Computed values

orthorhombic CoPt<sub>5</sub>(100) slab (space group Cmmm), 7.7-Å-thick slab; BEEF-vdW (remark: doubtful: it includes the strain energy of another functional's geometry); E<sub>surf</sub>: 1.93 J/m²
rhombohedral InAl<sub>2</sub>B<sub>2</sub>As<sub>5</sub>(11-20) slab (space group R3m), 5.7-Å-thick slab; BEEF-vdW; E<sub>vac</sub> − E<sub>VBM</sub>: 4.69 eV
trigonal Ca<sub>3</sub>In<sub>4</sub>Ge<sub>2</sub> (space group P31m), neutral In monovacancy (9-fold site), supercell of 27 atoms; PBEsol; N(E) within ~0.4 eV of E<sub>F</sub>: 0.355 states/eV per atom
thortveitite-type Mn<sub>2</sub>As<sub>2</sub>O<sub>7</sub>; BLYP+U (remark: not the ground state); largest local spin magnetic moment μ<sub>spin</sub>: 4.641 Bohr magnetons
trigonal MgYNi<sub>2</sub>Si<sub>2</sub>(10-10) slab (space group P-3m1), 13.9-Å-thick slab; vdW-DF-cx (remark: doubtful: it includes the strain energy of another functional's geometry); E<sub>surf</sub>: 2.37 J/m²
tetragonal Al<sub>2</sub>CS(110) slab (space group I-42d), 10.6-Å-thick slab; PBEsol; E<sub>surf</sub>: 1.60 J/m²
tetragonal CaIrAl<sub>3</sub>Ga<sub>3</sub> (space group P4mm); PBEsol; N(E) within ~0.4 eV of E<sub>F</sub>: 0.340 states/eV per atom; excess enthalpy over a mechanical mixture of P4/mmm CaIrGa<sub>6</sub> and P4/mmm CaIrAl<sub>6</sub>: -16.97 meV atom⁻¹
trigonal CoPd<sub>4</sub>Ni<sub>3</sub> (space group P3m1); PBEsol; cell length a: 2.632 angstrom; unit cell dimension c: 16.93 angstrom; density: 10.80 g/cc; nearest-neighbor distance averaged over all atoms: 2.518 angstrom; shortest nearest-neighbor distance: 2.424 angstrom
tetragonal YSc<sub>2</sub>Rh<sub>3</sub> (space group P4/mmm); vdW-DF3-opt2; N(E) within ~0.4 eV of E<sub>F</sub>: 0.469 states/eV per atom
triclinic Ge<sub>2</sub>Bi<sub>3</sub>SbTe<sub>8</sub> (space group P1), neutral Ge-on-Te antisite defect (site 8 of 8), 28 atoms per supercell, pure elements as reference; LDA; ΔE<sub>f</sub>: 1.76 eV
tetragonal AgZnAsO<sub>4</sub>(100) slab (space group I-4), 12.4-Å-thick slab; HSE06; E<sub>surf</sub>: 0.58 J/m²
FePt2Au (space group R-3m), (11-20) surface, 5.5 Å film; HSE06; work function φ: 4.88 eV
cubic BaNiSb(001) slab (space group P2<sub>1</sub>3), 13.6-Å-thick slab; HSE06; computed E<sub>g</sub>: 0.00 eV
tetragonal TiSiSb (space group P4/nmm); PET-OMAD-S (machine-learned potential) (remark: without LO-TO splitting); highest-frequency Γ mode without LO–TO splitting: 331 1/cm
rhombohedral Ru<sub>2</sub>Ir<sub>2</sub>Co (space group R3m); HSE06; computed E<sub>g</sub>: 0.00 eV
rhombohedral HgZn<sub>2</sub>S<sub>2</sub>Se (space group R3m); LDA; computed E<sub>g</sub>: 0.00 eV
rhombohedral Cd<sub>4</sub>Se<sub>3</sub>Te(11-20) slab (space group R3m), 4.4-Å-thick slab; PBEsol; E<sub>surf</sub>: 0.26 J/m²
triclinic Ge<sub>8</sub>Ru<sub>2</sub>AsP<sub>7</sub> (space group P1), closely spaced impurity pair; PBEsol (remark: doubtful: the reference from which the result counts may be unsound); pair interaction energy (negative = attractive): 0.021 eV
monoclinic LaRuSi<sub>2</sub>(010) slab (space group P2<sub>1</sub>/m), 8.2-Å-thick slab; PBEsol; N(E) within ~0.2 eV of E<sub>F</sub>: 0.585 states/eV per atom
AlInGa4Te3S3 (space group #8); r2SCAN+D3(BJ); E<sub>f</sub>: -0.61 eV per atom
orthorhombic Sc<sub>7</sub>Ge<sub>2</sub>Te<sub>2</sub>(010) slab (space group Imm2), 20.6-Å-thick slab; HSE06; work function φ: 3.70 eV
MgIrZn, (110) film, about 9 Å thick; HSE06; computed E<sub>g</sub>: 0.00 eV
tetragonal YPd<sub>4</sub>P<sub>2</sub> (space group P4<sub>2</sub>/mnm), neutral P monovacancy, 28 atoms per supercell, pure elements as reference; r2SCAN; ΔE<sub>f</sub>: 2.08 eV
monoclinic Ba<sub>2</sub>Sr<sub>3</sub>Ca<sub>4</sub> (space group C2/m); HSE06; N(E) within ~0.4 eV of E<sub>F</sub>: 1.066 states/eV per atom